Relaxed structures from a DFT study of Li on Al's site next to Mg on Al's site in AlN (P63mc)

They can include metastable forms, forms that only their symmetry keeps from distorting, and reference structures, such as a clean host or a free molecule. Many lattices were held, and may come from another functional. Learned potentials proposed many of the starting structures, and made any amorphous part.

A supercell with the defect (78 Al, 1 Li, 1 Mg and 80 N atoms, net moment 3 μB), relaxed in HSE06:
160
Lattice="-12.4285 0 0 6.2142 -5.3817 9.9579 -1.5536 13.4542 0" pbc="T T T"
Al -9.317 1.788 0.006
Al -6.23 1.802 0.019
Al -3.087 1.804 0.004
Al -7.767 4.489 0.003
Al -6.22 7.175 0
Al -3.107 7.177 0.003
Al -10.871 9.868 0
Al -7.774 9.865 0.004
Al -4.659 9.863 0.008
Al -1.554 9.865 0.004
Al -6.214 12.535 0.019
Al -12.427 12.555 0.002
Al -9.318 12.558 0.008
N -10.875 -0.903 1.905
N -7.768 -0.899 1.908
N -1.551 -0.913 1.889
N -9.337 1.792 1.902
N 0.036 1.797 1.885
N -6.32 1.859 1.878
N -2.977 1.869 1.88
N -10.873 4.488 1.897
N -7.78 4.508 1.901
N -4.668 4.492 1.889
N -1.525 4.517 1.886
N -9.33 7.176 1.889
N -6.217 7.174 1.9
N -3.103 7.169 1.904
N 0.007 7.184 1.895
N -7.783 9.841 1.901
N -4.646 9.838 1.905
N -10.875 9.869 1.901
N -1.552 9.861 1.903
N -6.212 12.424 1.879
Mg -4.638 0.906 2.43
Al -1.52 0.897 2.402
Al -3.085 3.617 2.401
Al -10.867 0.892 2.485
Al -7.775 0.907 2.485
Al -9.32 3.588 2.479
Al -6.234 3.595 2.482
Al 0.007 3.589 2.473
Al -10.874 6.28 2.481
Al -7.777 6.29 2.483
Al -4.664 6.281 2.481
Al -1.541 6.294 2.483
Al -9.33 8.962 2.487
Al -6.217 8.968 2.483
Al -3.101 8.96 2.492
Al 0.005 8.973 2.486
Al -7.765 11.64 2.485
Al -4.665 11.636 2.484
Al -10.871 11.66 2.492
Al -1.552 11.653 2.486
N -1.344 0.775 4.313
N -3.105 3.837 4.314
N -9.324 -1.796 4.395
N -6.23 -1.818 4.394
N -3.107 -1.814 4.396
N 0.007 -1.811 4.391
N -7.79 0.894 4.394
N 1.559 0.891 4.39
N -9.325 3.588 4.387
N -6.229 3.597 4.397
N 0.004 3.59 4.385
N -7.774 6.285 4.389
N -4.667 6.292 4.385
N -1.543 6.297 4.388
N 1.552 6.28 4.388
N -9.331 8.962 4.392
N -6.219 8.967 4.389
N -3.102 8.963 4.394
N 0.005 8.971 4.388
N -4.798 0.815 4.505
Li -3.12 1.79 4.859
Al -4.673 -0.972 5.017
Al -1.557 -0.973 5.009
Al -7.769 -0.9 4.98
Al 1.555 -0.903 4.983
Al -9.324 1.798 4.983
Al -6.278 1.82 5.019
Al 0.057 1.827 5.014
Al -7.783 4.495 4.979
Al -4.726 4.52 5.01
Al -1.491 4.528 5.011
Al 1.563 4.492 4.977
Al -9.326 7.175 4.98
Al -6.226 7.182 4.979
Al -3.107 7.174 4.982
Al 0.013 7.189 4.986
Al -7.779 9.85 4.98
Al -4.661 9.846 4.981
Al -1.547 9.849 4.987
Al 1.553 9.867 4.985
N -6.216 -3.597 6.881
N -3.105 -3.596 6.879
N 0.005 -3.594 6.885
N 3.106 -3.59 6.888
N -7.768 -0.897 6.882
N -4.66 -0.922 6.903
N -1.556 -0.908 6.885
N 1.551 -0.897 6.88
N -6.232 1.805 6.903
N -3.108 1.793 6.892
N 0.003 1.798 6.888
N 3.101 1.794 6.881
N -7.774 4.486 6.879
N -4.669 4.488 6.887
N -1.547 4.487 6.884
N 1.551 4.481 6.875
N -9.323 7.171 6.878
N -6.215 7.171 6.877
N -3.108 7.17 6.876
N 0 7.178 6.885
Al -4.654 0.9 7.437
Al -6.22 -1.802 7.474
Al -3.106 -1.806 7.486
Al 0.002 -1.798 7.475
Al 3.106 -1.793 7.468
Al -7.776 0.896 7.476
Al -1.571 0.902 7.452
Al 1.553 0.895 7.477
Al -6.222 3.593 7.485
Al -3.109 3.572 7.451
Al 0.002 3.59 7.486
Al 3.104 3.588 7.472
Al -7.769 6.278 7.469
Al -4.66 6.283 7.479
Al -1.555 6.282 7.478
Al 1.553 6.276 7.469
Al -6.212 8.965 7.468
Al -3.106 8.963 7.472
Al 0.002 8.968 7.496
Al 3.107 8.964 7.47
N -4.654 -4.49 9.364
N -1.557 -4.491 9.363
N 1.559 -4.484 9.402
N 4.671 -4.492 9.366
N -6.214 -1.796 9.369
N -3.104 -1.799 9.379
N -0.002 -1.788 9.362
N 3.108 -1.781 9.366
N -4.665 0.894 9.357
N -1.552 0.897 9.361
N 1.553 0.903 9.371
N 4.659 0.904 9.37
N -6.215 3.594 9.377
N -3.11 3.592 9.36
N -0.001 3.59 9.377
N 3.108 3.587 9.37
N -7.764 6.275 9.368
N -4.66 6.281 9.374
N -1.56 6.275 9.365
N 1.558 6.269 9.36
Al -6.202 -3.59 9.945
Al 1.546 -0.894 9.947
Al 4.668 -0.888 9.947
Al -3.111 1.794 9.937
Al 3.106 7.164 9.946
Al -4.658 -0.894 9.952
Al -6.21 1.795 9.95

A supercell with the defect (78 Al, 1 Li, 1 Mg and 80 N atoms, net moment 1 μB), relaxed in HSE06:
160
Lattice="-12.4285 0 0 6.2142 -5.3817 9.9579 -1.5536 13.4542 0" pbc="T T T"
Al -9.318 1.788 0.006
Al -6.23 1.802 0.019
Al -3.087 1.805 0.002
Al -7.767 4.489 0.004
Al -6.22 7.175 0.001
Al -3.108 7.177 0.003
Al -10.871 9.868 0.001
Al -7.775 9.865 0.005
Al -4.659 9.863 0.008
Al -1.554 9.865 0.003
Al -6.214 12.536 0.019
Al -12.427 12.555 0.002
Al -9.319 12.558 0.008
N -10.876 -0.902 1.904
N -7.768 -0.899 1.908
N -1.551 -0.913 1.887
N -9.337 1.792 1.902
N 0.038 1.798 1.882
N -6.318 1.858 1.88
N -2.976 1.869 1.878
N -10.873 4.488 1.897
N -7.78 4.508 1.902
N -4.668 4.492 1.888
N -1.524 4.518 1.884
N -9.33 7.176 1.89
N -6.217 7.174 1.901
N -3.103 7.17 1.904
N 0.007 7.185 1.896
N -7.783 9.841 1.902
N -4.647 9.839 1.905
N -10.876 9.869 1.902
N -1.552 9.861 1.903
N -6.212 12.426 1.88
Mg -4.635 0.908 2.428
Al -1.519 0.898 2.398
Al -3.084 3.618 2.399
Al -10.867 0.892 2.485
Al -7.775 0.907 2.485
Al -9.32 3.588 2.479
Al -6.234 3.595 2.482
Al 0.007 3.589 2.472
Al -10.874 6.28 2.481
Al -7.777 6.29 2.484
Al -4.664 6.281 2.481
Al -1.541 6.294 2.483
Al -9.331 8.962 2.487
Al -6.217 8.968 2.484
Al -3.101 8.96 2.492
Al 0.005 8.973 2.486
Al -7.766 11.64 2.485
Al -4.665 11.636 2.483
Al -10.872 11.66 2.492
Al -1.553 11.653 2.485
N -1.342 0.774 4.309
N -3.104 3.838 4.31
N -9.325 -1.796 4.395
N -6.232 -1.821 4.394
N -3.109 -1.814 4.396
N 0.005 -1.809 4.39
N -7.793 0.893 4.394
N 1.557 0.892 4.39
N -9.326 3.587 4.387
N -6.23 3.596 4.397
N 0.003 3.59 4.384
N -7.774 6.284 4.389
N -4.667 6.29 4.385
N -1.543 6.297 4.388
N 1.551 6.279 4.388
N -9.332 8.962 4.392
N -6.219 8.967 4.389
N -3.102 8.963 4.394
N 0.004 8.972 4.389
N -4.801 0.812 4.506
Li -3.132 1.784 4.884
Al -4.677 -0.974 5.016
Al -1.558 -0.973 5.01
Al -7.77 -0.9 4.979
Al 1.553 -0.903 4.983
Al -9.326 1.797 4.983
Al -6.282 1.818 5.017
Al 0.057 1.827 5.014
Al -7.784 4.494 4.979
Al -4.726 4.518 5.011
Al -1.492 4.528 5.011
Al 1.562 4.492 4.976
Al -9.327 7.175 4.98
Al -6.226 7.181 4.979
Al -3.107 7.174 4.982
Al 0.012 7.189 4.986
Al -7.78 9.849 4.98
Al -4.661 9.846 4.981
Al -1.547 9.85 4.987
Al 1.552 9.867 4.985
N -6.216 -3.596 6.88
N -3.105 -3.595 6.879
N 0.004 -3.593 6.885
N 3.105 -3.59 6.888
N -7.768 -0.897 6.882
N -4.66 -0.92 6.902
N -1.556 -0.906 6.886
N 1.551 -0.896 6.88
N -6.231 1.804 6.902
N -3.109 1.794 6.892
N 0.001 1.798 6.888
N 3.1 1.794 6.881
N -7.773 4.485 6.879
N -4.668 4.487 6.887
N -1.548 4.486 6.885
N 1.55 4.481 6.875
N -9.323 7.171 6.878
N -6.214 7.171 6.877
N -3.108 7.17 6.877
N 0 7.178 6.885
Al -4.65 0.902 7.441
Al -6.22 -1.801 7.473
Al -3.106 -1.805 7.486
Al 0.001 -1.797 7.475
Al 3.106 -1.792 7.468
Al -7.776 0.896 7.476
Al -1.575 0.905 7.454
Al 1.552 0.896 7.477
Al -6.221 3.593 7.485
Al -3.109 3.567 7.454
Al 0.001 3.59 7.486
Al 3.104 3.588 7.472
Al -7.769 6.278 7.469
Al -4.66 6.282 7.479
Al -1.555 6.282 7.479
Al 1.552 6.275 7.469
Al -6.212 8.965 7.468
Al -3.106 8.964 7.472
Al 0.001 8.969 7.495
Al 3.107 8.964 7.469
N -4.654 -4.49 9.363
N -1.557 -4.491 9.363
N 1.558 -4.484 9.402
N 4.671 -4.492 9.365
N -6.214 -1.796 9.368
N -3.104 -1.798 9.379
N -0.002 -1.788 9.362
N 3.108 -1.781 9.365
N -4.666 0.894 9.36
N -1.552 0.897 9.364
N 1.553 0.903 9.371
N 4.659 0.904 9.369
N -6.215 3.593 9.377
N -3.11 3.593 9.363
N -0.001 3.59 9.377
N 3.108 3.587 9.37
N -7.764 6.275 9.367
N -4.66 6.281 9.373
N -1.56 6.275 9.366
N 1.558 6.269 9.359
Al -6.201 -3.589 9.944
Al 1.545 -0.893 9.947
Al 4.669 -0.888 9.945
Al -3.111 1.794 9.938
Al 3.106 7.164 9.944
Al -4.659 -0.894 9.952
Al -6.21 1.795 9.951
